First-principles data

## NaBrF4 [I4/mcm]
DFT-r2SCAN results
bulk modulus: 34 GPa

## BaPdGe2Si [I4mm, no. 107]
DFT-r2SCAN results
bulk modulus: 80 GPa

## Ba2Y3Te6 [C2/m]
r2SCAN+rVV10 results
bulk modulus: 38 GPa

## Ir5Zn2GaB2 [P4/mbm, no. 127]
DFT-r2SCAN results
bulk modulus: 256 GPa

## LiNdGe [P-62m, no. 189]
DFT-r2SCAN results
bulk modulus: 58 GPa

## LiZnPS4 [I-4, no. 82]
DFT-r2SCAN results
bulk modulus: 34 GPa

## Ti8NiPd3 [P4/mmm, no. 123]
DFT-r2SCAN results
bulk modulus: 152 GPa

## ErRu2P2 [I4/mmm, no. 139]
DFT-r2SCAN results
bulk modulus: 185 GPa

## Sr2MnSn2O8 [C2/m]
r2SCAN+U results
bulk modulus: 116 GPa

## Mn2CrV3(PO4)6 [P1, no. 1]
r2SCAN+U results
bulk modulus: 144 GPa

## PdAuSnSb [P3m1, no. 156]
DFT-r2SCAN results
bulk modulus: 100 GPa

## Nb6VMo5 [Immm, no. 71]
DFT-r2SCAN results
bulk modulus: 206 GPa

## Sr8Rh5 [Pm-3m, no. 221]
DFT-r2SCAN results
bulk modulus: 38 GPa

## Sc3NiRu2 [Cmmm]
DFT-r2SCAN results
bulk modulus: 140 GPa

## Zr4Ga3Al [Pmm2, no. 25]
DFT-r2SCAN results
bulk modulus: 119 GPa

## TlNdP2S7 [P2_1/c, no. 14]
r2SCAN+rVV10 results
bulk modulus: 30 GPa

## Mn2Ga2S5 [P-3m1]
r2SCAN+rVV10 results
bulk modulus: 47 GPa

## delafossite AgAlO2 [R-3m, no. 166]
DFT-r2SCAN results
bulk modulus: 174 GPa

## LaYNi4Ga2 [P-6m2, no. 187]
DFT-r2SCAN results
bulk modulus: 94 GPa

## Be4TeO7 [F-43m, no. 216]
DFT-r2SCAN results
bulk modulus: 201 GPa

## La2Ni3Si [Fmmm, no. 69]
DFT-r2SCAN results
bulk modulus: 93 GPa

## K2PbCr2O8 [R-3m, no. 166]
DFT-r2SCAN results
bulk modulus: 46 GPa

## Pb2HgF6 [Immm, no. 71]
DFT-r2SCAN results
bulk modulus: 78 GPa

## Pd2PtAu [R-3m]
DFT-r2SCAN results
bulk modulus: 193 GPa